Calculations on ZnCuNi2 in P4/mmm with r2SCAN yield an E_form of -0.1 eV per atom.

With r²SCAN+rVV10, we obtain for TlCoCl3 in P63/mmc a site magnetic moment (max.) of 2.57 Bohr magnetons and a volume magnetization μ_0M of 0.00 T.

With r2SCAN, we obtain for Li3Zn2OsO6 in C2/m a volume of 9 Å^3/atom.

With r2SCAN, we obtain for Pd5CoP in P4/mmm a site magnetic moment (max.) of 2.48 Bohr magnetons, a volume magnetization μ_0M of 0.33 T, a magnitude of the spin polarization at the Fermi level of 13 % and an energy of the lowest non-ferromagnetic order relative to the ferromagnetic state of 6 meV per magnetic atom.

Calculations on NaB3O5 in Cc with PBE yield a crystal density of 2.35 g/cm3 and an E_coh per atom of 6.30 eV per atom. When (Na2O)0.25(B2O3)0.75 (alloy, amorphous) is measured, the density is 2.266 g/cm³ (annealed glass, batch composition, Archimedes in kerosene).

Calculations on CuPtPdCo3 in C2 with the learned potential PET-OMATPES, at its own relaxed structure and not DFT's yield a volume V after geometry optimisation with a machine-learned force field of 12.60 Å^3/atom, a MLIP formation energy (MLIP-relaxed structures) of 0.008 eV per atom and a ΔE_MLIP vs. competing phases (all phases MLIP-relaxed) of 143 meV atom⁻¹.

Calculations on TaGaCl6 in R3 with r²SCAN+rVV10 yield a crystal density of 3.53 g/cm3 and an E_coh per atom of 3.85 eV per atom.

Calculations on CoCsCl4 in P-1 with r²SCAN+rVV10 yield a volume of 25 Å^3/atom.

With r2SCAN, we obtain for NbHf2N2 in I4/mmm a volume of 13 Å^3/atom.

Calculations on ReTeS in F-43m with r2SCAN yield a high-frequency dielectric constant ε_∞ (r2SCAN) of 15.48.

Calculations on BeCl2 in P-3m1 with vdW-DF3-opt2 yield a crystal density of 2.59 g/cm3 and an energy above the convex hull of competing phases of 234 meV atom⁻¹. Experimentally, BeCl2 (α' (metastable, orthorhombic body-centred, SiS2 type), Ibam) has a density of 1.899 g/cm³.

Calculations on CoNi2Se3 in P63/mcm with r2SCAN yield an E_form of -0.3 eV per atom.

Calculations on Cs3TlF4 in I4/mmm with r²SCAN+rVV10 yield an E_form of -2.6 eV per atom.

With r²SCAN+rVV10 with independent particles and HSE06's gap, where absorption reaches 1 per μm, we obtain for Bi4Se3S3 in P21/m (gap: HSE06, wavelength: 589, thickness: 500) an optical absorption edge taken at α = 1 μm⁻¹ of 1.85 eV.

Calculations on NiFeGe in Pnma with PBE yield a site magnetic moment (max.) of 2.02 Bohr magnetons, a volume magnetization μ_0M of 0.00 T, a magnitude of the spin polarization at the Fermi level of 0.0 % and an energy of the lowest non-ferromagnetic order relative to the ferromagnetic state of -17 meV per magnetic atom.

With r²SCAN+rVV10, we obtain for CoK2O2 in Cmcm a volume of 18 Å^3/atom.

With HSE06, we obtain for ZnMgS2 in P63mc a calculated VBM–CBM gap of 3.3 eV.

With r²SCAN+U, with Eu²⁺ and U = 5 eV, we obtain for MgEu2F6 in P-3m1 an E_g (r2SCAN+U, 4f electrons included) of 3.96 eV.

Calculations on CrK2O3 in Cmc21 with r2SCAN yield an E_form of -2.0 eV per atom.

Calculations on CoUH in Cmcm with r2SCAN yield a volume of 13 Å^3/atom.

With r²SCAN+rVV10, we obtain for PuO2(OH)2·H2O in P1 an E_form of -1.7 eV per atom.

With r²SCAN+rVV10 with independent particles and HSE06's gap, where absorption reaches 1 per μm, we obtain for VBa2SeS4 in P-1 (gap: HSE06, wavelength: 589, thickness: 500) (remark: by direct transitions alone, 0.13 eV above the indirect gap) an optical absorption edge taken at α = 1 μm⁻¹ of 2.15 eV.

With r2SCAN, we obtain for AlIr3NiSi3 in P21 (no spin) a volume of 13 Å^3/atom.

With r²SCAN, on the structure from r²SCAN+U, we obtain for NbCoO4 in C2/m an ε_∞ (r2SCAN) of 6.95.